| Compound | Symmetry | System | Theory | Remark | Result |
|---|---|---|---|---|---|
| amorphous In-Ga-Zn oxide (In:Ga:Zn = 5:1:6) | - | O atom (bonded to 1 In, 1 Ga and 1 Zn; 2.92 Å from the defect) at an O vacancy holding one H (charge +1; as H on metal; the missing O was bonded to 2 In and 2 Zn; nearest metals Zn at 2.2 Å, In at 2.2 Å, Zn at 2.6 Å, Zn at 2.6 Å and In at 2.7 Å) | r2SCAN | not checked against measurements; a learned potential made the glass; without the cell's charged background, about 0.2 eV higher per unit of positive charge; with the core hole its sign may differ | initial-state O 1s binding-energy shift (relative to its element's mean in the defect-free film) 0.17 eV; initial-state O 1s binding-energy shift (relative to the same atom without the defect) 0.25 eV |
| SiC | F-43m | P on C's site at the coherent twin boundary on (111), a rotation twin, charge +1 | r2SCAN | - | Bader charge of P (on the site nearest the fault plane) -2.17 e; distance from P to its nearest atom (on the site nearest the fault plane) 2.144 Å; Bader charge of P (far from the fault) -2.18 e; distance from P to its nearest atom (far from the fault) 2.144 Å |